Calculated properties

We ran HISS on the (0 1 0) facet of V2CuGa [P2_1/m, No. 11] (9.4 Å film) and found that its work function is 3.81 eV.
We ran PBEsol on a (100)-oriented film of LaBi3 (about 9 Å thick ({110} on the underlying tetragonal axes)) and found that its work function is 3.65 eV.
We ran MS-B86bl on the (1 0 1) facet of AuIn8 [I4/mmm, No. 139] (8.2 Å film) and found that its work function is 3.81 eV.
We ran r2SCAN on the (1 1 0) facet of Y3Sc7 [C2/m, No. 12] (9.0 Å film) and found that its work function is 2.97 eV.
We ran PBEsol on the (1 1 0) facet of Ti2TaZn [P4/mmm, No. 123] (9.1 Å film) (remark: doubtful: the cells may differ in a second way, such as a distortion that only some of them made, so their differences needn't come from the stated change) and found that its work function is 4.46 eV.
When the (1 0 0) facet of SrZn2Al5 [Immm, No. 71] (10.4 Å film) is calculated with PBEsol, the work function is 3.82 eV.
When the (110) surface of RuIrCuAl [P4mm] (6.1 Å film) is calculated with PBEsol, the work function is 4.94 eV.
We ran BLYP on the (1 0 0) facet of HfRuSi [Pnma, No. 62] (15.9 Å film) and found that its work function is 4.13 eV.
When the (10-10) surface of PdPtSb2 [P-3m1] (3.6 Å film) is calculated with LDA, the work function is 5.27 eV.
We ran r2SCAN+SOC on the (10-10) surface of La2PdAl6 [P-3m1] (15.7 Å film) and found that its work function is 3.05 eV.
When a sheet of Hf2TiTe6 [R-3] (2 layers) is calculated with PBEsol (remark: doubtful), the work function is 4.83 eV.
We ran r2SCAN on the (10-10) facet of Sc3Pt4In [R-3m, No. 166] (6.6 Å film) and found that its work function is 3.64 eV.
We ran SCAN+rVV10 on the (11-20) facet of PdSnSe2 [R-3m, No. 166] (5.9 Å film) and found that its work function is 4.74 eV.
When a (0001)-oriented film of ScZr3In3 (about 12 Å thick (on the ordered crystal's own axes)) is calculated with r2SCAN, the work function is 3.97 eV.
When the (11-20) facet of Pd2AuAgSn4 [P-3m1, No. 164] (10.4 Å film) is calculated with HSE06, the work function is 4.41 eV.
We ran vdW-DF-C09 on the (0 0 1) facet of RhPt2Cu8 [C2/m, No. 12] (11.1 Å film) (remark: doubtful) and found that its work function is 4.70 eV.